Formula & System & Theory & Remark & Result \\
\hline
m-ZrO$_{2}$(-111) hydroxylated with 4.5 bridging OH nm⁻² & reaction Ru(tmm)(CO)3 → Ru(tmm)(CO)2* + CO (Ru(tmm)(CO)3 = tricarbonyl(trimethylenemethane)ruthenium) at a full inhibitor layer of butanethiol (bound by BuSH + OH* → C4H9S* + H2O; 3.0 per nm²), supercell area of 1.33 nm² & rev-vdW-DF2//r2SCAN+rVV10 & not checked against measurements; an unconfirmed saddle & transition-state energy referenced to the reactants at infinite separation 1.26 eV; transition-state energy relative to the adsorbed state 1.89 eV; ΔE‡ shift of the TS level by the inhibitor (inhibited − uninhibited, best site on each) 0.34 eV \\
amorphous Si$_{3}$N$_{4}$ with 4.3×10¹⁴ cm⁻² NH$_{2}$ and 4.3×10¹⁴ cm⁻² NH & reaction [C2H2O2]H* + RuO4 → [C2H2O2]ORuO2(OH)* at a full inhibitor layer of acetic acid (bound by AcOH + NH2* → C2H3O2* + NH3; 4.3 per nm²), supercell area of 1.16 nm² & rev-vdW-DF2//r2SCAN+rVV10 & not checked against measurements; from a constrained structure, not a true saddle; its edge-sharing tetrahedra may be unusually reactive; one patch of a glass that a learned potential made; the slab has a lower form & transition-state energy referenced to the reactants at infinite separation 0.48 eV; transition-state energy relative to the adsorbed state 1.02 eV \\
bare TiN(100) & reaction [C6H6N]* + Mo(NtBu)2(NMe2)2 → NMe2* + [C6H6N]Mo(NtBu)2(NMe2) (Mo(NtBu)2(NMe2)2 = bis(tert-butylimido)bis(dimethylamido)molybdenum) at a full inhibitor layer of aniline (bound by aniline → C6H6N* + ½ H2; 4.5 per nm²), 1.78 nm² cell & rev-vdW-DF2//r2SCAN+rVV10 & not checked against measurements; from a constrained structure, not a true saddle & transition-state energy referenced to the reactants at infinite separation 5.60 eV \\
clean (110) surface of molybdenum & reaction [C5H4N]* + Ru(EtCp)2 → EtCp* + [C5H4N]Ru(EtCp)* (Ru(EtCp)2 = bis(ethylcyclopentadienyl)ruthenium) at a full inhibitor layer of pyridine (bound by pyridine → C5H4N* + ½ H2; 4.6 per nm²), less one molecule per cell,, supercell area of 1.54 nm² & optB88-vdW//r2SCAN+rVV10 & not checked against measurements; from a constrained structure, not a true saddle & transition-state energy referenced to the reactants at infinite separation 2.90 eV; transition-state energy relative to the adsorbed state 4.00 eV \\
clean (0001) surface of ruthenium & reaction [C11H19O2]* + Ru(EtCp)2 → EtCp* + [C11H19O2]Ru(EtCp)* (Ru(EtCp)2 = bis(ethylcyclopentadienyl)ruthenium) at a full inhibitor layer of 2,2,6,6-tetramethyl-3,5-heptanedione (enol) (bound by Hthd → C11H19O2* + ½ H2; 1.9 per nm²), supercell area of 1.57 nm² & optB88-vdW//r2SCAN+rVV10 & not checked against measurements; from a constrained structure, not a true saddle & transition-state energy referenced to the reactants at infinite separation 5.75 eV; transition-state energy relative to the adsorbed state 6.56 eV \\
clean (110) surface of tungsten & reaction HfCp2Me2 → Hf(C5H5)2Me* + Me* (HfCp2Me2 = bis(cyclopentadienyl)dimethylhafnium) at a full inhibitor layer of (dimethylamino)trimethylsilane (bound by SiMe3(NMe2) → SiC5H14N* + ½ H2; 2.0 per nm²), supercell area of 1.48 nm² & optB88-vdW//r2SCAN+rVV10 & not checked against measurements; the inhibitors move aside, over an unknown barrier & transition-state energy referenced to the reactants at infinite separation 1.09 eV; transition-state energy relative to the adsorbed state 1.91 eV; ΔE‡ shift of the TS level by the inhibitor (inhibited − uninhibited, best site on each) 2.65 eV \\
clean (111) surface of copper & reaction HfCl4 → HfCl3* + Cl* at a full inhibitor layer of hexafluoroacetylacetone (enol) (bound by Hhfac → C5HO2F6* + ½ H2; 2.7 per nm²), less one molecule per cell,, supercell area of 1.48 nm² & optB88-vdW//r2SCAN+rVV10 & not checked against measurements; the inhibitors move aside, over an unknown barrier & transition-state energy referenced to the reactants at infinite separation -0.60 eV; transition-state energy relative to the adsorbed state 0.26 eV; ΔE‡ shift of the TS level by the inhibitor (inhibited − uninhibited, best site on each) 0.11 eV; ΔE$_{rxn}$ (separated reactants → adsorbed products) -0.70 eV \\
a-Al$_{2}$O$_{3}$ (7.2 OH/nm²) & reaction O-H* + MoCl5 → O-MoCl4* + HCl at a full inhibitor layer of butylphosphonic acid (bound by BuPO3H2 + OH* → PC4H10O3* + H2O; 5.4 per nm²), less one molecule per cell,, supercell area of 1.11 nm² & rev-vdW-DF2//r2SCAN+rVV10 & not checked against measurements; from a constrained structure, not a true saddle; one patch of a glass that a learned potential made; the reference layer relaxed to a lower form; the slab has a lower form; the true top may be higher & transition-state energy referenced to the reactants at infinite separation 1.49 eV; transition-state energy relative to the adsorbed state 2.70 eV; ΔE‡ shift of the TS level by the inhibitor (inhibited − uninhibited, best site on each) 2.50 eV \\
organosilicate glass (SiCOH) with CH3/Si = 1/3 (Si$_{30}$C$_{10}$O$_{55}$H$_{30}$ model) & reaction Si-O + NH3 → Si-NH2 + H-O of one molecule with one Si-O bond, site selected as typical, Si–O distance 1.6 Å, first shell of 4 O for the attacked Si and 2 Si for the leaving O, Si–O–Si = 153° & rev-vdW-DF2 on r2SCAN+rVV10 geometries & barely checked against measurements; the glass is a bond-switching model; probably about 0.2 eV too low, to judge by coupled cluster on molecules & transition state energy E$_{TS}$ (referenced to the free gas and pristine glass) 1.78 eV; E$_{a}$ (from the molecule's lowest state next to the bond) 0.55 eV \\
a-SiO$_{2}$ (4.1 OH/nm²) & reaction W(CO)6 → W(CO)5* + CO at a full inhibitor layer of (dimethylamino)trimethylsilane (bound by SiMe3(NMe2) + H* → SiC3H9* + C2H7N; 2.8 per nm²), supercell area of 1.45 nm² & optB88-vdW//r2SCAN+rVV10 & not checked against measurements; an unconfirmed saddle; one patch of a glass that a learned potential made; the slab has a lower form & transition-state energy referenced to the reactants at infinite separation 1.38 eV; transition-state energy relative to the adsorbed state 2.11 eV; ΔE‡ shift of the TS level by the inhibitor (inhibited − uninhibited, best site on each) 1.05 eV \\
Si(111) with one H on each top Si atom & etch step (*Si)SiCl3 + Cl(g) → *Si• + SiCl4(g) (Cl• breaking the last Si-Si back bond; once the site has reacted with 2 HCl), cell area 1.15 nm² & HSE06-D3(BJ)//r2SCAN+rVV10 & this method missed its lab check on barriers; a barrierless path may exist; its electronic state is in doubt; semilocal DFT tends to lower or remove radicals' barriers; the path was followed in a higher electronic state; without the halogen atom's spin-orbit coupling & energy of the TS referenced to the separated reactants 0.30 eV \\
a-Ta$_{2}$O$_{5}$ with 4.7 OH/nm² & reaction O-H* + AlMe2Cl → O-AlMeCl* + CH4 (first ligand exchange), surface supercell of 1.27 nm² & HSE06-D3(BJ)//r2SCAN+rVV10 & r2SCAN+rVV10 missed its lab check on barriers; one patch of a glass that a learned potential made & apparent barrier referenced to separated reactants -1.62 eV; barrier for the back reaction of the adsorbed products 0.70 eV \\
a-HfO$_{2}$ (6.7 OH/nm²) & reaction O-H* + Hf(MeCp)2Me(OMe) → O-Hf(MeCp)2Me* + MeOH (Hf(MeCp)2Me(OMe) = methoxo(methyl)bis(methylcyclopentadienyl)hafnium) at a full inhibitor layer of butanethiol (bound by BuSH + OH* → C4H9S* + H2O; 3.3 per nm²), less one molecule per cell,, supercell area of 1.19 nm² & ωB97M-V//r2SCAN+rVV10 & not checked against measurements; one patch of a glass that a learned potential made & transition-state energy referenced to the reactants at infinite separation -0.64 eV; transition-state energy relative to the adsorbed state 0.44 eV; ΔE‡ shift of the TS level by the inhibitor (inhibited − uninhibited, best site on each) 0.10 eV; ΔE$_{rxn}$ (separated reactants → adsorbed products) -0.84 eV; reaction energy from the separated reactants to the separated products -0.07 eV \\
clean (0001) surface of cobalt & reaction Hf(NMe2)4 → C8H23HfN4* + H* (by C-H scission; Hf(NMe2)4 = tetrakis(dimethylamido)hafnium) at a full inhibitor layer of acetylacetone (enol) (bound by Hacac → C5H7O2* + ½ H2; 2.7 per nm²), supercell area of 1.47 nm² & r2SCAN+rVV10 & not checked against measurements; from a constrained structure, not a true saddle; the inhibitors move aside, over an unknown barrier & transition-state energy referenced to the reactants at infinite separation 1.17 eV; transition-state energy relative to the adsorbed state 1.92 eV \\
amorphous organosilicate dielectric (SiCOH) containing one -CH3 group per silicon atom (simulated as Si$_{22}$C$_{22}$O$_{33}$H$_{66}$) & reaction Si-CH3 + HF → Si-F + CH4 of one molecule with one Si-CH3 bond, one site picked for a low-lying TS, d(Si–C) = 1.85 Å, attacked Si bound to 2 O + 2 C, leaving C to 3 H + 1 Si, ∠Si–C–X = 111°, 111°, 113° & PBE0-D3(BJ) on r2SCAN+rVV10 geometries & barely checked against measurements; the glass is a bond-switching model; probably about 0.2 eV too low, to judge by coupled cluster on molecules & transition state energy E$_{TS}$ (referenced to the free gas and pristine glass) 1.41 eV; E$_{a}$ (from the molecule's lowest state next to the bond) 1.83 eV \\
OSG network (SiCOH) of composition Si$_{32}$C$_{16}$O$_{48}$H$_{32}$ whose bridging units are 25% CH$_{2}$ & reaction Si-O + HCl → Si-Cl + H-O of one molecule with one Si-O bond, site selected as typical, Si–O distance 1.62 Å, first shell of 4 O for the attacked Si and 2 Si for the leaving O, Si–O–Si = 144° & rev-vdW-DF2 on r2SCAN+rVV10 geometries & barely checked against measurements; the glass is a bond-switching model; probably about 0.2 eV too low, to judge by coupled cluster on molecules; the attacked bond doesn't fully break & transition state energy E$_{TS}$ (referenced to the free gas and pristine glass) 1.44 eV; E$_{a}$ (from the molecule's lowest state next to the bond) 1.76 eV \\
amorphous MgAl2O4 & reaction Al-O + H2O → Al-OH + H-O of one molecule with one Al-O bond, mean over 2 typical bonds & rev-vdW-DF2 on r2SCAN+rVV10 geometries & barely checked against measurements; a learned potential made the glass; probably about 0.2 eV too low, to judge by coupled cluster on molecules; the search is unsure in glasses with a metal; many such bonds gave no path; the molecule may have easier ways to react; at some sites the attacked bond doesn't fully break; at some sites a higher saddle may lie on the way & transition state energy E$_{TS}$ (referenced to the free gas and pristine glass) 1.83 eV \\
hydroxyl-covered wurtzite ZnO(0001) (bridging OH coverage 5.6 nm⁻²) & reaction MoO2Cl2 → MoO2Cl* + Cl*, supercell area of 1.08 nm² & r2SCAN+rVV10 & this method missed its lab check on barriers; a higher saddle may lie on the way; a lower path may exist; other bonds change too; the polar slab has an unscreened field & transition-state energy referenced to the reactants at infinite separation -3.42 eV \\
amorphous Si$_{36}$N$_{22}$C$_{28}$H$_{54}$ (SiCN:H, [H] = 39 at.%) & reaction Si-N + HBr → Si-Br + H-N of one molecule with one Si-N bond, one representative bond, r = 1.76 Å, attacked atom Si (neighbors H ×1, N ×1, C ×2), leaving atom N (neighbors Si ×3, angles to the bond 106°/117°) & PBE0-D3(BJ) on r2SCAN+rVV10 geometries & barely checked against measurements; the glass is a bond-switching model; probably about 0.2 eV too low, to judge by coupled cluster on molecules; the highest of 2 saddles & transition state energy E$_{TS}$ (referenced to the free gas and pristine glass) 0.25 eV \\
hydrogenated amorphous silicon carbonitride (SiCN:H) with 21% H (modelled as Si46N32C26H28) & reaction Si-N + HF → Si-F + H-N of one molecule with one Si-N bond, mean over 2 typical bonds & rev-vdW-DF2 on r2SCAN+rVV10 geometries & barely checked against measurements; the glass is a bond-switching model; this glass's gap and easiest reactions may be those of defects; probably about 0.2 eV too low, to judge by coupled cluster on molecules; many such bonds gave no path; at some sites the attacked bond doesn't fully break; at some sites a higher saddle may lie on the way & transition state energy E$_{TS}$ (referenced to the free gas and pristine glass) 0.94 eV; E$_{a}$ (from the molecule's lowest state next to the bond) 1.43 eV \\